Computed values

Q: What does r²SCAN on r²SCAN+rVV10 geometries give for a surface Mo atom (bonded to H and 10 Mo, and to C of the adsorbate; level with the adsorbate-free surface's top heavy atom; one of 3 alike) beside intact adsorbed Mo(C6H6)2 on adsorbate-free Mo(110) (coverage 0.89 × 10¹⁴ cm⁻²) (remark: partly dissociated, with a bond stretched by over 18%; at best metastable, as a reacted form is lower)?
A: The Bader charge of Mo (ground state) is 0.19 e, the Bader charge of Mo (with the core hole, counting its charge) is -0.26 e and the range of the initial-state Mo 3d5/2 shifts over the like atoms (highest less lowest) is 0.28 eV.

Q: What does r²SCAN+rVV10 give for tetragonal HfO2:Si (P42/nmc, Si at 6.25% of cations) (film constrained in plane to the (001) net of the polar phase, biaxially strained by +1%, own lowest-energy orientation, alloy modeled by one Hf30Si2O64 SQS) (remark: the tetragonal cell is distorted, and is tetragonal only on average)?
A: The mean Bader charge of Si is 3.31 e, the mean Bader charge of Hf is 2.73 e and the mean Bader charge of O is -1.38 e.

Q: What does B2GP-PLYP-D3(BJ)//ωB97X-D3(BJ) give for gas-phase TiCl3⁺ production via e⁻ + Ti(GeH3)Cl3 → TiCl3⁺ + GeH3 + 2e⁻ (remark: not checked against measurements)?
A: The thermochemical threshold energy at 0 K is 10.64 eV.

Task: estimate the r²SCAN molecular dynamics result for the recoil ejection of H from the surface of Si(100)-(2×1), with one H on each dimer atom (kick 25° from the outward normal at a random open azimuth to the H atom, which has 1 H-Si bond to the surface and is outermost, 1.18 nm² cell at 0 K, one trajectory after a recoil of 3.866 eV).
Answer: rise of the H (at 2.46 fs) 0.56 Å, rise of the H (at 5.25 fs) 1.01 Å, rise of the H (at 10.78 fs) 1.56 Å, rise of the H (at 18.32 fs) 2.06 Å and rise of the H (at 27.14 fs) 2.52 Å

Q: What does LAK on r²SCAN geometries give for an O atom (bonded to 3 Ga at 1.85 to 1.97 Å) in amorphous Ga2O3 (a-Ga2O3) (pristine, quenched model 4) (remark: such values missed their lab check; a learned potential made the glass)?
A: The quadrupole coupling C_Q of ¹⁷O is 4.05 MHz.

Task: estimate the HSE06 + Boltzmann transport with a constant relaxation time result for Ta2Be17 (R-3m) (r2SCAN structure) (remark: the same calculation in r2SCAN missed its lab check on Hall coefficients for a constant mean free path).
Answer: ordinary weak-field Hall coefficient at 295 K (negative if electron-like) (field along a) 4.93 ×10⁻¹⁰ m³/C, ordinary weak-field Hall coefficient at 295 K (negative if electron-like) (field along c) 1.02 ×10⁻¹⁰ m³/C and ordinary weak-field Hall coefficient at 295 K (negative if electron-like) (averaged over directions) 3.63 ×10⁻¹⁰ m³/C

Task: estimate the DFT-HSE06 result for W on Ga's site with added H near the interface of amorphous SiO2 on amorphous InGaZnO4 (model 2) (2.5 Å into the amorphous InGaZnO4 from interface 1) (remark: one site in one model; shallow levels aren't counted; the passivant doesn't stay bonded at the defect; includes a wider rearrangement of the stack; its depth differs with its charge).
Answer: stable charge across the gap of amorphous InGaZnO4 4 e

Task: estimate the HSE06-D3(BJ)//r²SCAN+rVV10 result for the reaction Zn(hfac)* + F* → ZnF(hfac)(g) at the added Zn atom (originally bonded to 5 F) on ZnF2(110) with one added ZnF2 unit (1.65 nm² cell) (remark: not checked against measurements).
Answer: desorption energy of the etch product 2.46 eV